Calculated properties

Q: What does DFT-PBEsol give for TaIrRhZn (I$\bar{4}$m2) (ε_[001] = -0.75%, uniaxial) (remark: without LO-TO splitting)?
A: The highest zone-center phonon is 204 cm⁻¹.

Q: What does HSE06+D3(BJ) give for NiTe (R$\bar{3}$m) (under uniaxial strain of +2% in the [1$\bar{1}$00] direction, other dimensions fixed) (remark: without LO-TO splitting)?
A: The highest zone-center phonon is 252 cm⁻¹.

Task: estimate the DFT-r2SCAN result for GeMo$_3$C$_3$Sn (Amm2) (remark: without LO-TO splitting).
Answer: highest zone-center phonon 705 cm⁻¹

Q: What does DFT-PBEsol give for Si$_5$C$_3$ (R3m) (ε_[0001] = +1%, uniaxial) (remark: without LO-TO splitting)?
A: The highest zone-center phonon is 856 cm⁻¹.

Task: estimate the DFT-PBEsol result for SrMg2InSn (I4mm) (+3.6% shear strain between [110] and [001]) (remark: without LO-TO splitting).
Answer: highest zone-center phonon 237 cm⁻¹

Task: estimate the DFT-PBEsol result for CGe$_2$Si$_5$ (Pmm2) (remark: without LO-TO splitting).
Answer: highest zone-center phonon 552 cm⁻¹

Q: What does DFT-r2SCAN give for Mg$_3$Hf$_4$Zr$_2$ (P$\bar{1}$) (pressure: 1 GPa) (remark: without LO-TO splitting)?
A: The highest zone-center phonon is 253 cm⁻¹.

Q: What does DFT-HSE06 give for Ti$_5$Al$_2$ (C2/m) (pressure: 6 GPa) (remark: without LO-TO splitting)?
A: The highest zone-center phonon is 350 cm⁻¹.

Task: estimate the DFT-r2SCAN result for SrIr$_2$O$_6$ (P$\bar{3}$1m) (remark: doubtful; without LO-TO splitting).
Answer: highest zone-center phonon 676 cm⁻¹

Q: What does DFT-PBEsol give for Sn$_4$O (Pm$\bar{3}$m) (remark: without LO-TO splitting)?
A: The highest zone-center phonon is 89 cm⁻¹.

Q: What does DFT-PBEsol give for La$_2$AsO$_2$ (I4/mmm) (at the lattice parameters of Y$_2$AsO$_2$) (remark: without LO-TO splitting)?
A: The highest zone-center phonon is 533 cm⁻¹.

Q: What does DFT-HSE06 give for Ba$_3$Sr$_3$P$_3$ICl$_2$ (Cm) (under biaxial strain of -2.4% in the (001) plane) (remark: without LO-TO splitting)?
A: The highest zone-center phonon is 258 cm⁻¹.

Task: estimate the DFT-PBEsol result for ordered SrSi$_{0.5}$Ge$_{0.5}$O$_3$ (P2$_1$) (at the lattice parameters of Ba$_2$SiGeO$_6$) (remark: without LO-TO splitting).
Answer: highest zone-center phonon 979 cm⁻¹

Task: estimate the MACE-MPA-0 (machine-learned potential) result for CuZn$_2$WAs$_4$ (I$\bar{4}$2m) (remark: without LO-TO splitting).
Answer: highest zone-center phonon 240 cm⁻¹

Task: estimate the PET-MAD-S 1.6 (machine-learned potential) result for Pd$_3$Cd (Pm$\bar{3}$m) (remark: without LO-TO splitting).
Answer: highest zone-center phonon 203 cm⁻¹

Q: What does DFT-r2SCAN give for WFeCoSi (F$\bar{4}$3m) (at the lattice parameters of NbFeCoSi) (remark: without LO-TO splitting)?
A: The highest zone-center phonon is 279 cm⁻¹.